Calculated properties

| Crystal | Space group | System | Functional | Remark | Result |
|---|---|---|---|---|---|
| GaN | P63mc | cleavage through a sheet of Y on Ga sites in the (10-10) plane, wurtzite structure, 1.51 Y per nm² or 1 per 4 primitive cells of the plane, neutral cell, cut between atomic planes 1.84 Å apart, with Ga and N outermost on both sides | HSE06 on r2SCAN geometries | not checked against measurements | change in relaxed work of separation per Y atom (bulk-to-surface segregation energy, negative if embrittling) -1.35 eV; change in relaxed work of separation ΔW<sub>sep</sub>/W<sub>sep</sub>,0 relative to the pure crystal -9.1 %; ideal work of separation to form two relaxed surfaces 3.26 J/m2 |
| a free-standing (001) film of 2 cation layers cut from monoclinic (P21/c) HfO2 | - | with 2 H2O taken up on each face per 26 Å² cell | LDA on r2SCAN+rVV10 geometries | the same calculation in r2SCAN+rVV10 missed its lab check; the bare film is only metastable | adsorption energy per H<sub>2</sub>O relative to the bare film (negative if favorable) -2.119 eV |
| molybdenum | #229 | interstitial hydrogen atom at a ⟨100⟩-type edge dislocation, b = ⟨100⟩, line direction ⟨011⟩, slip plane (011), defect spacing of 8.9 Å along the line | DFT (PBEsol) | the same calculation in r2SCAN missed its lab check in other metals | binding energy to the dislocation (positive = attractive) 1.14 eV |
| clean (111) surface of iridium | - | band of the symmetric Ir-C stretch of CH bonded to two C and Ir (one mode per cell) at the reacting site after the step RuCp2 → Ru(C5H5)* + C5H5*, 1.0 nm² surface cell | rev-vdW-DF2 | such values missed their lab check in r2SCAN+rVV10; the product may have lower forms | wave number (harmonic) 367 cm⁻¹ |
| SrZrO<sub>3</sub> (perovskite, 8 f.u.) with Sc-for-Zr substitution (×2) and O vacancy (×1) | - | stress-free Pm cell, most stable ordering found, pseudocubic frame with a ≤ b ≤ c, single-domain state at 0 K, strain held fixed | r2SCAN+rVV10 with PBEsol's Born charges and ε∞ | this method missed its lab check | smallest principal static dielectric constant ε<sub>s</sub>,min 25.3; intermediate principal value of the static permittivity tensor 30.9; static dielectric constant ε<sub>s</sub> (largest principal component) 31.7 |
| α-cristobalite SiO<sub>2</sub>(101) slab with 4.9 single Si–OH groups per square nanometer of surface | - | reaction O-WF5* + H2S → O-WF4(SH)* + HF (co-reactant's ligand exchange; following O-H* + WF6 → O-WF5* + HF; the grafted W is bonded to one O of the surface), cell area 1.63 nm² | HSE06-D3(BJ)//r2SCAN+rVV10 | - | post-reaction slab LUMO (vs. vacuum, any volatile product removed) -5.00 eV |
| amorphous gallium zinc oxide (Ga:Zn = 2:1 in atomic ratio) with interstitial hydrogen | - | sample #3 (168 atoms), Fermi level at the CBM, relative to ½H<sub>2</sub> | HISS | a learned potential made the glass; not checked against measurements | minimum formation energy among the sites for charge +1 -0.18 eV; formation energy at the energetically preferred site for net charge -1, taking only the hydride form for the -1 state -0.21 eV |
| free-standing (111) slab of polar orthorhombic (Pca21) ZrO<sub>2</sub> with 6 cation layers | - | polar axis c, with 1 × (OH⁻ added on the positive face and H⁺ added on the negative face), doped with 2 N for O and 1 O vacancy per 46 Å² cell, dopants in the middle layers | LDA on r2SCAN+rVV10 geometries | not checked against measurements; the doped film is only metastable; sensitive to the arrangement of H; its sign can depend on which middle layer the dopants took | ΔE<sub>vac</sub>(doped) − ΔE<sub>vac</sub>(undoped) with ΔE<sub>vac</sub> taken as positive minus negative polar face 0.17 eV |
| Hf<sub>0.5</sub>Zr<sub>0.5</sub>O<sub>2</sub>:(Al,P) in the polar Pca2₁ phase, on 3.12% and 3.12% of cation sites respectively | - | σ = 0, Hf<sub>15</sub>Zr<sub>15</sub>AlPO<sub>64</sub> SQS (one configuration), homogeneous P reversal through P4_2/nmc | HSE06 on r2SCAN+rVV10 geometries | not checked against measurements; the tetragonal structure is distorted | activation barrier for ferroelectric switching 52.6 meV per formula unit |
| β-Si<sub>3</sub>N<sub>4</sub>(0001) with 6.0 OH/nm² and 6.0 NH/nm² | - | band of the Si-O stretch of OH bonded to Si (3 modes per cell) at the reacting site before the step O-H* + HfCl4 → O-HfCl3* + HCl, 1.5 nm² surface cell | r2SCAN+rVV10 | such values missed their lab check in r2SCAN+rVV10 | ν̃_harm of the band's lowest-wavenumber component 890 cm⁻¹; ν̃_harm of the band's highest-wavenumber component 926 cm⁻¹; band position in the harmonic approximation with the electric vector perpendicular to the surface 919 cm⁻¹; harmonic frequency ω as probed by a surface-parallel IR field 908 cm⁻¹ |
| Ti/C co-substituted zinc-blende Al<sub>0.67</sub>Sc<sub>0.33</sub>N with cation-site Ti and anion-site C fractions of 8.33% and 8.33% respectively | - | relaxed lattice parameters and positions (zero stress), one Al<sub>28</sub>Sc<sub>16</sub>Ti<sub>4</sub>C<sub>4</sub>N<sub>44</sub> SQS, no configurational averaging | HSE06 on r2SCAN+rVV10 geometries | not checked against measurements | valence band top measured from that of the wurtzite phase, using anion alignment -0.11 eV; CBO with respect to the wurtzite phase (anion-aligned, positive if higher than in wurtzite) -0.73 eV |
| hydroxylated α-Al<sub>2</sub>O<sub>3</sub>(0001) slab carrying 15.3 bridging OH groups per square nanometer of surface | - | adsorbed product of the step O-H* + Sb(NMe2)3 → O-Sb(NMe2)2* + HNMe2, surface concentration Γ = 0.73 nm⁻² | r2SCAN on r2SCAN+rVV10 geometries | the product may have lower forms | change in vacuum level on adsorption (after minus before) -0.08 eV |
| one additional In atom in a densified amorphous SiO<sub>2</sub> network | - | q = +3, E<sub>F</sub> = E<sub>g</sub>/2 above the VBM, average of the lowest-energy sites of all cells | DFT (r2SCAN) | not checked against measurements; the glass is a bond-switching model | dissolution energy relative to bulk In 5.53 eV; E<sub>sol</sub> vs. isolated In atom 3.13 eV |
| surface reaction CH<sub>3</sub>OH_ads → CH<sub>2</sub>OH_ads + H_ads on Ru(10-15) with 5.9 × 10¹⁴ cm⁻² of preadsorbed C<sub>2</sub>H<sub>5</sub> | - | supercell area of 1.35 nm² | harmonic transition-state theory on r2SCAN+rVV10//rev-vdW-DF2 | the same calculation in rev-vdW-DF2 missed its lab check on clean surfaces' barriers; the layer has a lower arrangement that the search missed; the barrier may be too high, as the path starts above the reactants' lowest state; the layer rearranges into a higher form than its reference, and a lower one may exist; the search may have missed a lower arrangement of the layer | log10 k<sub>fwd</sub> (s⁻¹) at 200 °C 2.2; log10 k<sub>fwd</sub> (s⁻¹) at 300 °C 4.0; log10 k<sub>fwd</sub> (s⁻¹) at 400 °C 5.2; log₁₀ of the reaction probability per gas-surface collision at 300 °C, without blocking by the layer -7.0 |
| gas-phase ligand exchange between MoH(O)<sub>2</sub>I and SiH<sub>4</sub> to form MoH<sub>2</sub>(O)<sub>2</sub> and SiH<sub>3</sub>I | - | - | transition-state theory with Eckart tunneling on CCSD(T)//ωB97X-D3(BJ) | not checked against measurements; its basis overbinds saddles with such heavy atoms, so the barrier is probably too low | log10 of the high-pressure-limit rate constant (cm³ molecule⁻¹ s⁻¹) at 100 °C -25.4; log10 of the high-pressure-limit rate constant (cm³ molecule⁻¹ s⁻¹) at 200 °C -22.9; log10 of the high-pressure-limit rate constant (cm³ molecule⁻¹ s⁻¹) at 300 °C -21.2; log10 of the high-pressure-limit rate constant (cm³ molecule⁻¹ s⁻¹) at 400 °C -20.0 |
| a-In-Ga-O (cation ratio In:Ga = 3:1) | - | O atom (neighbours In at 2.06 Å (which has 6 O), In at 2.11 Å (6 O), In at 2.13 Å (6 O); 3.42 Å from the defect) at an O vacancy with one H 2.3 Å away (charge -1; as H on metal; the missing O was bonded to 3 In; the metals nearest to the vacant site are In at 1.3 Å, In at 2.0 Å, In at 2.5 Å, In at 3.7 Å and In at 3.8 Å) | DFT (r2SCAN) | such values missed their lab check; a learned potential made the glass; the structure isn't a minimum in HSE06; it may ionize in a larger cell; metals trap two of the electrons, and in HSE06 such forms are almost never as stable as charge +1 | C_Q(¹⁷O) -3.32 MHz; quadrupolar asymmetry 0.44 |
| F on O's site in amorphous In-Ga-Zn oxide (In:Ga:Zn = 3:1:1) | - | at an O site originally bonded to In at 2.10 Å, In at 2.18 Å, In at 2.23 Å, In at 2.40 Å, Fermi level at the conduction band minimum, against ½F2 and ½O2 | DD-PBE0 | a learned potential made the glass; not checked against measurements; one site in one model; includes a lasting rearrangement of the glass | ΔE<sub>f</sub> (charge +1) -0.76 eV |
| 2H-tungsten diselenide | - | P<sub>Se</sub> defect, net magnetization 1 μB (q = 0), 0 μB (q = -1) | DD-r2SCAN | depends on the cell's size | acceptor level (0/-1) above E<sub>v</sub> 0.19 eV; acceptor level (0/-1) below E<sub>c</sub> 1.26 eV |
| single Co_ad on clean MoO<sub>3</sub>(010) (α phase) | - | before reaction with the surface | r2SCAN+rVV10 | this method missed its lab check; an atom lies within the surface | energy required to remove the adatom from the surface to vacuum as a free atom 4.48 eV |
| amorphous In-Ga oxide (In:Ga = 1:2) | - | In atom (bonded to 5 O and 1 H; to 5 O without the defect; 2.04 Å from the defect) at an O vacancy holding one H (charge +1; as H on metal; the missing O was bonded to 3 In and 1 Ga; nearest metals Ga at 1.9 Å, In at 2.1 Å, In at 2.3 Å, In at 2.7 Å and In at 3.6 Å) | DFT (r2SCAN) | not checked against measurements; a learned potential made the glass; without the cell's charged background, about 0.2 eV higher per unit of positive charge; with the core hole its sign may differ | initial-state chemical shift of the In 1s binding energy from its mean in the defect-free film 0.48 eV; In 1s binding energy shift without final-state effects, relative to the same atom in the absence of the defect 0.42 eV |
| a bilayer of PtSSe (S-Pt-Se from the bottom) on ZrS2 with its upper layer shifted 5/6 of the cell's long diagonal from AbC CbA stacking | - | sites lettered from the bottom, anions in capitals, strained to a common lattice, AbC AcB is at 1/3 | r2SCAN+rVV10 | not checked against measurements | relative energy ΔE (reference: AbC AcB stacking) 53.65 meV per unit cell; van der Waals gap (distance between facing atomic planes) 3.337 Å; electrostatic potential step Δφ across the slab (vacuum above minus below) 771.9 mV |
| monoclinic gallium oxide | - | Si<sub>Ga</sub>-Fe<sub>Ga</sub>, ground-state structure at each charge state q | hybrid DFT (HSE06) | the supercell may bias an open shell's anisotropy; not checked against measurements | ΔE<sub>f</sub> (q = +1, E<sub>F</sub> = E<sub>VBM</sub>) at a hydrostatic volume change ΔV/V<sub>0</sub> = -1.5% -46 meV; ΔE<sub>f</sub> (q = +1, E<sub>F</sub> = E<sub>VBM</sub>) at a hydrostatic volume change ΔV/V<sub>0</sub> = +1.5% 43 meV; formation enthalpy change of the defect in charge state +1 with -2% equibiaxial strain in the (001) plane, Fermi energy at the valence-band edge -58 meV; formation enthalpy change of the defect in charge state +1 with +2% equibiaxial strain in the (001) plane, Fermi energy at the valence-band edge 152 meV; change in defect formation energy at -1% strain under uniaxial stress along [100], charge state +1, Fermi level at the VBM 4 meV; change in defect formation energy at +1% strain under uniaxial stress along [100], charge state +1, Fermi level at the VBM -3 meV |
| Pbcn Hf<sub>0.5</sub>Zr<sub>0.5</sub>O<sub>2</sub> (101) slab in vacuum (8 cation layers) | - | indexed using lattice parameters 4.9, 5.7 and 5.2 Å, alternating planes of hafnium and zirconium, uptake of 2 H<sub>2</sub>O per 41 Å² cell on each face | r2SCAN on r2SCAN+rVV10 geometries | the same calculation in r2SCAN+rVV10 missed its lab check; it may have no barrier to the lower form; only metastable | surface energy σ (mean of both faces, relative to the crystal and free H2O at 0 K) 0.3 J/m2 |
| the gas-phase ligand exchange InH(CH3)2 + AlH3 → InH2(CH3) + AlH2(CH3) | - | - | ωB97X-D3(BJ) | - | r_In–H (new bond in product 1) 1.73 Å; MBO(In–H) for the new bond in the first product 0.94; first product's Hirshfeld charge on indium 0.50 e; d(Al–C) of the new bond in the second product 1.95 Å; Al-C Mayer BO (bond formed, product 2) 1.07; Hirshfeld charge of the aluminum atom in the second product 0.52 e |
| aqueous conversion of [Ti(C2H3O2)2(OH)3]⁻ (octahedral, singlet, ligand bound by 3 carboxyl O) to [TiO(C2H3O2)2(OH)(H2O)2]⁻ (octahedral, singlet, ligand bound by 2 carboxyl O) | - | balanced by liquid water; ligand, in any protonation state: acetate | ωB97M-V/SMD//B3LYP-D4 with 12 explicit outer waters and a learned potential's vibrations | not checked against measurements; unsure by about 10 kJ/mol | change in standard Gibbs free energy at 25 °C 11.0 kJ mol⁻¹ |
| isolated h-BN monolayer | - | one impact of a neutral 50 eV Ar atom, incident at 30° from the normal, on a line that passes 1.01 Å from N at the top and 0.24 Å from B at the top, slab at 0 K, at the moment of the greatest force on the projectile | PBEsol on r2SCAN geometries | not checked against measurements; one trajectory, not a mean | P.E. w.r.t. the resting slab and a non-interacting projectile 15.89 eV |
| ordered inverse spinel zinc orthostannate | #91 | Gd<sub>Sn</sub> defect | DFT (r2SCAN) | - | minimum Gd–O interatomic distance in charge state +1 2.18 Å; displacement of Gd from the lattice site in charge state +1 0.30 Å; minimum Gd–O interatomic distance in charge state 0 2.17 Å; displacement of Gd from the lattice site in charge state 0 0.13 Å; minimum Gd–O interatomic distance in charge state -1 2.18 Å; displacement of Gd from the lattice site in charge state -1 0.15 Å |
| (111) face of bare silver | - | ordered monolayer of the sulfonic acid C10H5F17O3S (R-SO3H → RSO3* + ½ H2, R = 1H,1H,2H,2H-perfluorodecyl), 2.78 molecules per square nanometre, with 1 in the computational cell | rev-vdW-DF2 | not checked against measurements | energy of reaction per attached molecule starting from the unfunctionalised substrate and the gas (negative if downhill) -1.48 eV; area-normalized reaction energy with respect to the uncoated substrate and the vapor (negative values favorable) -4.1 eV/nm²; φ (uncoated substrate) 4.77 eV |
| gaseous Zr(NHtBu)(OMe)3 | - | name: (tert-butylamido)trimethoxozirconium | PBE0-D3(BJ)//ωB97X-D3(BJ) | not checked against measurements; the ion is at best metastable | electron affinity E(optimized neutral) − E(optimized anion) -0.41 eV; vertical detachment energy of the anion 0.57 eV |
| manganese cluster (n = 4) on a monolayer MoSe<sub>2</sub> support | - | most stable structure located, not reacted with the substrate | DFT (PBEsol) | the same calculation in r2SCAN+rVV10 missed its lab check | energy released per atom when isolated adatoms aggregate into the cluster (positive if exothermic) 0.98 eV; E<sub>bind</sub> per atom, free-atom reference (positive = stable) 2.08 eV |
| magnesium zinc selenide (MgZn<sub>7</sub>Se<sub>8</sub>) | #216 | N<sub>i</sub> defect, atomically ordered alloy | DD-RSH-CAM | a lower state may be missing; this method missed its lab check | donor level (+1/0) above E<sub>v</sub> 0.93 eV; donor level (+1/0) below E<sub>c</sub> 2.27 eV; acceptor level (0/-1) above E<sub>v</sub> 2.15 eV; acceptor level (0/-1) below E<sub>c</sub> 1.05 eV |
| Sc | P63/mmc | cleavage on the (0001) plane, cut between atomic planes 2.59 Å apart | DFT (r2SCAN) | a lower, probably false magnetic state was set aside | number of broken bonds per unit area 31.2 per nm²; longitudinal stiffness coefficient C<sub>nnnn</sub> along the plane normal n 97 GPa |